DFT results

| Compound | Case | Theory | Remark | Thermodynamic energy threshold E_thr at 0 K [eV] |
|---|---|---|---|---|
| CF₃CHO⁻ formation by electron attachment to gas-phase OCH₂CF₃ with loss of a neutral hydrogen atom | parent molecule: 2,2,2-trifluoroethoxyl radical | r2SCAN-D4//ωB97X-D3(BJ) | not checked against measurements | 0.51 |
| the gas-phase ion-pair formation e⁻ + AlCl2(NMe3) → AlCl2⁻ + NMe3⁺ + e⁻ | - | r2SCAN-D4//ωB97X-D3(BJ) | not checked against measurements | 6.79 |